Computed values

wet-etch step in which H3PO4 in water breaks the Nb-O bond of the Nb2O5 cluster model NbO(OH)2-ONbO(OH)2, pathway with the entering group first bound to the metal, at 1 M etchant with 3 more explicit waters / LC-ωPBE-D3(BJ)/SMD//B3LYP-D4 (remark: this method missed its lab check; rough, as its top isn't a saddle; the metal has fewer neighbors than in many solids, so may react far more easily than its film; the metal may hold too few waters; ωB97M-V's barriers on metals are below measured ones; forms with a further bridge, which can be much lower, were left out) / activation free energy at 25 °C (largest rise from the reactants or any earlier minimum) 42.2 kJ mol⁻¹ / log10 of the Eyring rate constant per bond (s⁻¹) at 25 °C and 1 M etchant 5.4
the aqueous cleavage of the Si-O bond of Si(OH)3-OB(OH)2 (a cluster model of borosilicate glass) by acid hydrolysis with H3O⁺, 3 further explicit waters, etchant at 1 mol/L, associative path / ωB97M-V/SMD//B3LYP-D4 (remark: this method missed its lab check; probably too high, as the hydronium must stay beside the bond) / activation free energy at 25 °C (largest rise from the reactants or any earlier minimum) 82.6 kJ mol⁻¹ / log10 of the Eyring rate constant per bond (s⁻¹) at 25 °C and 1 M etchant -1.7 / log_10 of the second-order transition-state theory rate constant per bond in M⁻¹ s⁻¹ (25 °C, dilute limit) -1.7
the aqueous cleavage of the Si-N bond of Si(NH2)3-NH2 (a cluster model of silicon nitride) by HF2⁻, 3 further explicit waters, etchant at 1 mol/L, associative path / DLPNO-CCSD(T)/CBS//B3LYP-D4 plus ωB97M-V/SMD solvation (remark: this method missed its lab check; ωB97M-V's Si-N barriers are far below those from measured etch rates) / activation free energy at 25 °C (largest rise from the reactants or any earlier minimum) 38.1 kJ mol⁻¹ / log10 of the Eyring rate constant per bond (s⁻¹) at 25 °C and 1 M etchant 6.1
HF2⁻-mediated Si–O bond breaking with NH4⁺ participation in the SiO2 model compound Si(OH)2F-OSiH3 in water, 3 additional explicit water molecules, 1 M preassociated etchant, associative pathway / r²SCAN-D4/SMD//B3LYP-D4 (remark: this method missed its lab check) / activation free energy at 25 °C (largest rise from the reactants or any earlier minimum) 36.0 kJ mol⁻¹ / log10 of the pseudo-first-order Eyring rate constant per bond in s⁻¹ at 25 °C and 1 mol/L preassociated etchant 6.5
Si-H bond cleavage in Si(SiH3)(OH)2-H (Si cluster model) by aqueous F⁻, 3 added explicit waters, c(etchant) = 1 mol/L, associative path instead of the lowest path located / PBE0-D3(BJ)/SMD//B3LYP-D4 (remark: this method missed its lab check) / activation free energy at 25 °C (largest rise from the reactants or any earlier minimum) 60.9 kJ mol⁻¹
aqueous cleavage of the Si-B bond of SiH2(OH)-BH3⁻ (a cluster model of boron-doped silicon) by water, neat H₂O, direct path not via an adduct, 3 added explicit H₂O / ωB97M-V/C-PCM//B3LYP-D4 (remark: this method missed its lab check) / activation free energy at 25 °C (largest rise from the reactants or any earlier minimum) 143.8 kJ mol⁻¹ / log10 of the Eyring rate constant per bond (s⁻¹) in pure water at 25 °C -12.4
Si–Si bond scission by OH⁻ in water for the silicon model cluster Si(SiH3)F2–SiH3, plus 3 explicit H2O, etchant conc. 1 M, proceeding associatively / DLPNO-CCSD(T)/CBS//B3LYP-D4 plus ωB97M-V/SMD solvation (remark: this method missed its lab check) / activation free energy at 25 °C (largest rise from the reactants or any earlier minimum) 44.6 kJ mol⁻¹ / log10 of the Eyring rate constant per bond (s⁻¹) at 25 °C and 1 M etchant 5.0
the aqueous cleavage of the Si-N bond of Si(CH2SiH3)(OH)2-NHSiH3 (a cluster model of SiCN) by HF with H3O⁺, 3 further explicit waters, etchant at 1 mol/L, its parts already together, associative path / LC-ωPBE-D3(BJ)/SMD//B3LYP-D4 (remark: this method missed its lab check; ωB97M-V's Si-N barriers are far below those from measured etch rates) / activation free energy at 25 °C (largest rise from the reactants or any earlier minimum) 27.0 kJ mol⁻¹ / log10 of the pseudo-first-order Eyring rate constant per bond in s⁻¹ at 25 °C and 1 mol/L preassociated etchant 8.1
breaking of the silicon-silicon bond in Si(OH)3-SiH3 (a molecular model of silicon) by H3PO4 under aqueous conditions, plus 3 explicit H2O, etchant conc. 1 M, proceeding associatively / ωB97M-V/SMD//B3LYP-D4 (remark: this method missed its lab check) / activation free energy at 25 °C (largest rise from the reactants or any earlier minimum) 97.9 kJ mol⁻¹ / log10 of the Eyring rate constant per bond (s⁻¹) at 25 °C and 1 M etchant -4.4 / log_10 of the second-order transition-state theory rate constant per bond in M⁻¹ s⁻¹ (25 °C, dilute limit) -4.4
wet-etch step in which HCl in water breaks the Ga-Sb bond of the GaSb cluster model GaCl2(H2O)-SbH2, 3 more waters included explicitly, 1 mol dm⁻³ etchant with its components already associated, metal first takes up the new ligand / ωB97M-V/C-PCM//B3LYP-D4 (remark: this method missed its lab check; the metal has fewer neighbors than in many solids, so may react far more easily than its film; the metal may hold too few waters; ωB97M-V's barriers on metals are below measured ones) / activation free energy at 25 °C (largest rise from the reactants or any earlier minimum) 82.3 kJ mol⁻¹ / log10 of the pseudo-first-order Eyring rate constant per bond in s⁻¹ at 25 °C and 1 mol/L preassociated etchant -1.6
aqueous cleavage of the B-N bond of B(OH)2-NHB(NH2)2 (a cluster model of boron nitride) by F⁻, 3 added explicit waters, c(etchant) = 1 mol/L, associative path instead of the lowest path located / PBE0-D3(BJ)/SMD//B3LYP-D4 (remark: this method missed its lab check) / activation free energy at 25 °C (largest rise from the reactants or any earlier minimum) 79.3 kJ mol⁻¹
F⁻-induced Ge-Ge bond breaking in Ge(GeH3)3-GeH3 (a germanium cluster model) in water, direct mechanism with no adduct intermediate, 3 additional explicit waters, etchant concentration 1 mol/L / PBE0-D3(BJ)/SMD//B3LYP-D4 (remark: this method missed its lab check; ωB97M-V's barriers for Ge and SiGe are far above those from measured etch rates) / activation free energy at 25 °C (largest rise from the reactants or any earlier minimum) 178.3 kJ mol⁻¹ / log10 of the Eyring rate constant per bond (s⁻¹) at 25 °C and 1 M etchant -18.4
Ge(GeH3)F2-H + H2O2 reaction (Ge–H oxidation, aqueous, Ge cluster model), 3 additional explicit water molecules, 1 M etchant, single-step oxidation, alternative to the lowest pathway found / PBE0-D3(BJ)/SMD//B3LYP-D4 (remark: this method missed its lab check; a closed shell was kept, though an open one is lower; ωB97M-V's barriers for Ge and SiGe are far above those from measured etch rates) / activation free energy at 25 °C (largest rise from the reactants or any earlier minimum) 138.0 kJ mol⁻¹
Ge–Si oxidation by H2O2(aq) in SiGe modeled as the GeHF2-SiH3 cluster, 3 additional explicit water molecules, 1 M etchant, stepwise oxidation / r²SCAN-D4/SMD//B3LYP-D4 (remark: this method missed its lab check; ωB97M-V's barriers for Ge and SiGe are far above those from measured etch rates) / activation free energy at 25 °C (largest rise from the reactants or any earlier minimum) 41.4 kJ mol⁻¹ / log10 of the Eyring rate constant per bond (s⁻¹) at 25 °C and 1 M etchant 5.5
reaction in which water breaks the Si-H bond of aqueous Si(OH)F2-H, in neat water with 3 additional explicit waters, associative route / r²SCAN-D4/SMD//B3LYP-D4 (remark: this method missed its lab check) / activation free energy at 25 °C (largest rise from the reactants or any earlier minimum) 52.9 kJ mol⁻¹ / log10 of the Eyring rate constant per bond (s⁻¹) in pure water at 25 °C 3.5
wet-etch step in which HCl in water breaks the Y-O bond of the Y2O3 cluster model YCl2(H2O)-OY(OH)2(H2O), 3 extra explicit H2O, [etchant] = 1 M (pre-associated), not the lowest path found, metal first coordinates the incoming group / PBE0-D3(BJ)/SMD//B3LYP-D4 (remark: this method missed its lab check; the metal has fewer neighbors than in many solids, so may react far more easily than its film; the metal may hold too few waters; ωB97M-V's barriers on metals are below measured ones; forms with a further bridge, which can be much lower, were left out) / activation free energy at 25 °C (largest rise from the reactants or any earlier minimum) 52.3 kJ mol⁻¹
the aqueous cleavage of the Ge-Ge bond of Ge(GeH3)(SiH3)(OH)-GeH3 (a cluster model of SiGe) by HF2⁻, 3 further explicit waters, etchant at 1 mol/L, direct path with no adduct / LC-ωPBE-D3(BJ)/SMD//B3LYP-D4 (remark: this method missed its lab check; ωB97M-V's barriers for Ge and SiGe are far above those from measured etch rates) / activation free energy at 25 °C (largest rise from the reactants or any earlier minimum) 163.0 kJ mol⁻¹ / log10 of the Eyring rate constant per bond (s⁻¹) at 25 °C and 1 M etchant -15.8
rupture of the Ge–N bond of Ge(OH)3-NHGe(OH)3 (a molecular model of the oxidised surface of germanium nitride) by the HF2⁻ anion in water, plus 3 explicit H2O, etchant conc. 1 M, proceeding associatively / PBE0-D3(BJ)/SMD//B3LYP-D4 (remark: this method missed its lab check) / activation free energy at 25 °C (largest rise from the reactants or any earlier minimum) 27.4 kJ mol⁻¹ / log10 of the Eyring rate constant per bond (s⁻¹) at 25 °C and 1 M etchant 8.0
the aqueous cleavage of the Ge-Sn bond of GeH2(OH)-SnH3 (a cluster model of GeSn) by HF2⁻, 3 further explicit waters, etchant at 1 mol/L, direct path with no adduct / ωB97M-V/C-PCM//B3LYP-D4 (remark: this method missed its lab check) / activation free energy at 25 °C (largest rise from the reactants or any earlier minimum) 98.8 kJ mol⁻¹ / log10 of the Eyring rate constant per bond (s⁻¹) at 25 °C and 1 M etchant -4.5
the aqueous cleavage of the B-O bond of BF2-OSi(OH)3 (a cluster model of borosilicate glass) by water (helped by H3PO4), 3 further explicit waters, etchant at 1 mol/L, associative path / r²SCAN-D4/SMD//B3LYP-D4 (remark: this method missed its lab check) / effective activation Gibbs energy at 25 °C (maximum rise above the lowest preceding minimum, reactants and off-path minima included) 42.1 kJ mol⁻¹ / log10 of the Eyring rate constant per bond (s⁻¹) at 25 °C and 1 M etchant 5.4
aqueous cleavage of the Ti-N bond of Ti(OOH)(OH)2-NHTi(OH)3 (a cluster model of titanium nitride in peroxide) by HF2⁻, pathway with the entering group first bound to the metal, at 1 M etchant with 3 more explicit waters / LC-ωPBE-D3(BJ)/SMD//B3LYP-D4 (remark: this method missed its lab check; the metal has fewer neighbors than in many solids, so may react far more easily than its film; the metal may hold too few waters; ωB97M-V's barriers on metals are below measured ones; forms with a further bridge, which can be much lower, were left out) / activation free energy at 25 °C (largest rise from the reactants or any earlier minimum) 30.2 kJ mol⁻¹ / log10 of the Eyring rate constant per bond (s⁻¹) at 25 °C and 1 M etchant 7.5
aqueous cleavage of the Ge-O bond of GeH2(SiH3)-OH (a cluster model of SiGe) by OH⁻, plus 3 explicit H2O, etchant conc. 1 M, proceeding associatively / PBE0-D3(BJ)/SMD//B3LYP-D4 (remark: this method missed its lab check) / activation free energy at 25 °C (largest rise from the reactants or any earlier minimum) 40.8 kJ mol⁻¹ / log10 of the Eyring rate constant per bond (s⁻¹) at 25 °C and 1 M etchant 5.6
oxidative reaction of H2O2 with the Ge–H bond of Ge(SiH3)2F–H (a molecular model of SiGe) in aqueous medium, 3 further explicit waters, etchant at 1 mol/L, a second alternative to the lowest path found, multistep oxidation / r²SCAN-D4/SMD//B3LYP-D4 (remark: this method missed its lab check; rough, as a constrained structure stands in for a saddle; a closed shell was kept, though an open one is lower; ωB97M-V's barriers for Ge and SiGe are far above those from measured etch rates) / activation free energy at 25 °C (largest rise from the reactants or any earlier minimum) 86.3 kJ mol⁻¹
Si–N scission reaction between F⁻ and a water-solvated silicon nitride cluster (Si(NHSiH3)(OH)2-NHSiH3), plus 3 explicit H2O, etchant conc. 1 M, proceeding associatively / LC-ωPBE-D3(BJ)/SMD//B3LYP-D4 (remark: this method missed its lab check; ωB97M-V's Si-N barriers are far below those from measured etch rates) / activation free energy at 25 °C (largest rise from the reactants or any earlier minimum) 70.8 kJ mol⁻¹ / log10 of the Eyring rate constant per bond (s⁻¹) at 25 °C and 1 M etchant 0.4
wet-etch step in which HCl in water breaks the Ti-O bond of the TiO2 cluster model TiF3-OTi(OH)3, 3 more waters included explicitly, 1 mol dm⁻³ etchant with its components already associated, metal first takes up the new ligand / ωB97M-V/C-PCM//B3LYP-D4 (remark: this method missed its lab check; the metal has fewer neighbors than in many solids, so may react far more easily than its film; the metal may hold too few waters; ωB97M-V's barriers on metals are below measured ones; forms with a further bridge, which can be much lower, were left out) / activation free energy at 25 °C (largest rise from the reactants or any earlier minimum) 57.8 kJ mol⁻¹ / log10 of the pseudo-first-order Eyring rate constant per bond in s⁻¹ at 25 °C and 1 mol/L preassociated etchant 2.7
Si–C bond cleavage in the SiC or SiCO cluster model Si(OH)3-CH(SiH3)2 by HF2⁻ in aqueous solution, plus 3 explicit H2O, etchant conc. 1 M, proceeding associatively / PBE0-D3(BJ)/SMD//B3LYP-D4 (remark: this method missed its lab check) / activation free energy at 25 °C (largest rise from the reactants or any earlier minimum) 117.0 kJ mol⁻¹ / log10 of the Eyring rate constant per bond (s⁻¹) at 25 °C and 1 M etchant -7.7
Ga–P oxidation by H2O2(aq) in GaP modeled as the GaCl2(H2O)-PH2 cluster, 3 additional explicit water molecules, 1 M etchant, stepwise oxidation / LC-ωPBE-D3(BJ)/SMD//B3LYP-D4 (remark: this method missed its lab check; B3LYP-D4 and ωB97M-V disagree, so the saddle may be misplaced; the metal has fewer neighbors than in many solids, so may react far more easily than its film; the metal may hold too few waters; ωB97M-V's barriers on metals are below measured ones) / activation free energy at 25 °C (largest rise from the reactants or any earlier minimum) 123.9 kJ mol⁻¹ / log10 of the Eyring rate constant per bond (s⁻¹) at 25 °C and 1 M etchant -8.9
HF2⁻ attack on a Si(OH)3-OSiH3 cluster representing SiO2 with Si–O bond rupture in aqueous medium, plus 4 explicit H2O, etchant conc. 1 M, proceeding associatively / r²SCAN-D4/SMD//B3LYP-D4 (remark: this method missed its lab check) / activation free energy at 25 °C (largest rise from the reactants or any earlier minimum) 47.1 kJ mol⁻¹ / log10 of the Eyring rate constant per bond (s⁻¹) at 25 °C and 1 M etchant 4.5
F⁻-induced Ge-Ge bond breaking in GeH(OH)2-GeH3 (a germanium cluster model) in water, 3 added explicit waters, c(etchant) = 1 mol/L, associative path instead of the lowest path located / ωB97M-V/SMD//B3LYP-D4 (remark: this method missed its lab check; ωB97M-V's barriers for Ge and SiGe are far above those from measured etch rates) / activation free energy at 25 °C (largest rise from the reactants or any earlier minimum) 123.6 kJ mol⁻¹
aqueous cleavage of the Si-O bond of SiF-O at a corner of the cage Si4O6, whose other corners bear H (a cluster model of SiO2) by F⁻, plus 3 explicit H2O, etchant conc. 1 M, proceeding associatively / r²SCAN-D4/SMD//B3LYP-D4 (remark: this method missed its lab check; rough, as its top isn't a saddle) / activation free energy at 25 °C (largest rise from the reactants or any earlier minimum) 40.1 kJ mol⁻¹ / log10 of the Eyring rate constant per bond (s⁻¹) at 25 °C and 1 M etchant 5.8
Si–C bond cleavage in the SiC or SiCO cluster model Si(CH2SiH3)(OH)2-CH2SiH3 by F⁻ in aqueous solution, plus 3 explicit H2O, etchant conc. 1 M, proceeding associatively / ωB97M-V/C-PCM//B3LYP-D4 (remark: this method missed its lab check) / activation free energy at 25 °C (largest rise from the reactants or any earlier minimum) 133.0 kJ mol⁻¹ / log10 of the Eyring rate constant per bond (s⁻¹) at 25 °C and 1 M etchant -10.5
aqueous cleavage of the Si-Si bond of SiH3-SiH3 (a cluster model of silicon) by acid hydrolysis with H3O⁺, direct mechanism with no adduct intermediate, 3 additional explicit waters, etchant concentration 1 mol/L / r²SCAN-D4/SMD//B3LYP-D4 (remark: this method missed its lab check; probably too high, as the hydronium must stay beside the bond) / activation free energy at 25 °C (largest rise from the reactants or any earlier minimum) 160.6 kJ mol⁻¹ / log10 of the Eyring rate constant per bond (s⁻¹) at 25 °C and 1 M etchant -15.3